compound & case & method & remark & core-level Hf 4f7/2 binding-energy shift (relative to the substrate's own line) [eV] \\
\hline
hydroxylated monoclinic HfO2(001), with 7.6 bridging OH per nm² & Hf atom (in C6H18HfN3; bonded to 3 N, and to 3 O of the surface) of the adsorbed product of the step O-H* + Hf(NMe2)4 → O-Hf(NMe2)3* + HNMe2, coverage 0.95 per nm² & HSE06 ΔSCF on r²SCAN+rVV10 geometries & its lab check passed, but had no case like this; the product may have lower forms; less sure for a transition metal in a compound & -0.82 \\